Simulation summary

MgPb2Zn2S5 (R3m) by HSE06 → conduction-band effective mass 0.26 m_0
Cs2CoS2F (P-3m1) by r2SCAN+rVV10 → conduction-band effective mass 1.00 m_0
HgZn2SeTe2 (P3m1) by TASK → conduction-band effective mass 0.10 m_0
SrSc2HfO6 (P-3m1) by LDA → conduction-band effective mass 1.03 m_0
Cu2InScSe3S (P1) by r²SCAN → conduction-band effective mass 0.31 m_0
Cd2Al2Se5 (P-3m1) by SCAN → conduction-band effective mass 0.16 m_0
NaAg3HfS4 (P-43m) by mBJ → conduction-band effective mass 0.44 m_0
RbK2I3 (P-3m1) by r²SCAN → conduction-band effective mass 0.34 m_0
ordered Cs0.75Rb0.25AsH (P1) by TASK → conduction-band effective mass 0.82 m_0
Ga2Al4P3As3 (P-4m2) by LDA → conduction-band effective mass 0.33 m_0
RaPbSO6 (P312) by PBEsol → conduction-band effective mass 0.40 m_0
LiTiNO (Pmmn) by PBEsol (remark: doubtful) → conduction-band effective mass 0.82 m_0
CaZn4Te5 (I-4m2) by PBEsol → conduction-band effective mass 0.11 m_0
Sc4Se3O4 (Amm2) by PBEsol (remark: doubtful: the gap is so narrow that the bands may be inverted) → conduction-band effective mass 0.10 m_0
Mg5ZnS2Se2Te2 (P1) by r²SCAN → conduction-band effective mass 0.22 m_0
YInCO (R-3m) by r²SCAN → conduction-band effective mass 0.26 m_0